{"formula": "Ni3Sn4", "sg": "C2/m", "case": "r2SCAN-optimized geometry with lattice parameters b < c < a", "xc": "r2SCAN+SOC + Boltzmann transport with a constant mean free path", "remark": "not checked against measurements", "orbital MR (B ⊥ I, Bλ = 100 T nm, three-axis average) [%]": 1.4, "orbital MR (B ⊥ I, Bλ = 1000 T nm, three-axis average) [%]": 43, "longitudinal orbital magnetoresistance Δρ/ρ at Bℓ = 100 T nm, averaged over three axes [%]": 0.72, "longitudinal orbital magnetoresistance Δρ/ρ at Bℓ = 1000 T nm, averaged over three axes [%]": 22}
{"formula": "ScRhGe", "sg": "Pnma", "case": "r2SCAN structure, axes b < a < c", "xc": "HSE06 + Boltzmann transport with a constant mean free path", "remark": "not checked against measurements", "orbital MR (B ⊥ I, Bλ = 100 T nm, three-axis average) [%]": 0.84, "orbital MR (B ⊥ I, Bλ = 1000 T nm, three-axis average) [%]": 37, "longitudinal orbital magnetoresistance Δρ/ρ at Bℓ = 100 T nm, averaged over three axes [%]": 0.28, "longitudinal orbital magnetoresistance Δρ/ρ at Bℓ = 1000 T nm, averaged over three axes [%]": 9.2}
{"formula": "YPdIn", "sg": "P-62m", "case": "r²SCAN geometry", "xc": "PBEsol + Boltzmann transport with a constant mean free path", "remark": "not checked against measurements", "orbital MR (B ⊥ I, Bλ = 100 T nm, three-axis average) [%]": 3.3, "orbital MR (B ⊥ I, Bλ = 1000 T nm, three-axis average) [%]": 61, "longitudinal orbital magnetoresistance Δρ/ρ at Bℓ = 100 T nm, averaged over three axes [%]": 1.5, "longitudinal orbital magnetoresistance Δρ/ρ at Bℓ = 1000 T nm, averaged over three axes [%]": 21}
{"formula": "LuNiGa2", "sg": "Cmcm", "case": "r2SCAN structure, axes a < c < b", "xc": "r2SCAN+SOC + Boltzmann transport with a constant mean free path", "remark": "not checked against measurements", "orbital MR (B ⊥ I, Bλ = 100 T nm, three-axis average) [%]": 1.4, "orbital MR (B ⊥ I, Bλ = 1000 T nm, three-axis average) [%]": 29, "longitudinal orbital magnetoresistance Δρ/ρ at Bℓ = 100 T nm, averaged over three axes [%]": 0.32, "longitudinal orbital magnetoresistance Δρ/ρ at Bℓ = 1000 T nm, averaged over three axes [%]": 8.2}
{"formula": "Pt5HgP", "sg": "P4/mmm", "case": "r2SCAN structure", "xc": "HSE06 + Boltzmann transport with a constant mean free path", "remark": "not checked against measurements", "orbital MR (B ⊥ I, Bλ = 100 T nm, three-axis average) [%]": 1.8, "orbital MR (B ⊥ I, Bλ = 1000 T nm, three-axis average) [%]": 36, "longitudinal orbital magnetoresistance Δρ/ρ at Bℓ = 100 T nm, averaged over three axes [%]": 0.66, "longitudinal orbital magnetoresistance Δρ/ρ at Bℓ = 1000 T nm, averaged over three axes [%]": 13}
{"formula": "LuAl", "sg": "Pbcm", "case": "r2SCAN structure, axes c < a < b", "xc": "LAK + Boltzmann transport with a constant mean free path", "remark": "not checked against measurements", "orbital MR (B ⊥ I, Bλ = 100 T nm, three-axis average) [%]": 4.2, "orbital MR (B ⊥ I, Bλ = 1000 T nm, three-axis average) [%]": 95, "longitudinal orbital magnetoresistance Δρ/ρ at Bℓ = 100 T nm, averaged over three axes [%]": 1.7, "longitudinal orbital magnetoresistance Δρ/ρ at Bℓ = 1000 T nm, averaged over three axes [%]": 20}
{"formula": "Li2PdGa", "sg": "F-43m", "case": "r²SCAN geometry", "xc": "r2SCAN+SOC + Boltzmann transport with a constant mean free path", "remark": "not checked against measurements", "orbital MR (B ⊥ I, Bλ = 100 T nm, three-axis average) [%]": 0.35, "orbital MR (B ⊥ I, Bλ = 1000 T nm, three-axis average) [%]": 16, "longitudinal orbital magnetoresistance Δρ/ρ at Bℓ = 100 T nm, averaged over three axes [%]": 0.15, "longitudinal orbital magnetoresistance Δρ/ρ at Bℓ = 1000 T nm, averaged over three axes [%]": 6.0}
{"formula": "BaCd", "sg": "Pm-3m", "case": "r²SCAN geometry", "xc": "r2SCAN + Boltzmann transport with a constant mean free path", "remark": "not checked against measurements", "orbital MR (B ⊥ I, Bλ = 100 T nm, three-axis average) [%]": 0.39, "orbital MR (B ⊥ I, Bλ = 1000 T nm, three-axis average) [%]": 24, "longitudinal orbital magnetoresistance Δρ/ρ at Bℓ = 100 T nm, averaged over three axes [%]": 0.041, "longitudinal orbital magnetoresistance Δρ/ρ at Bℓ = 1000 T nm, averaged over three axes [%]": 1.5}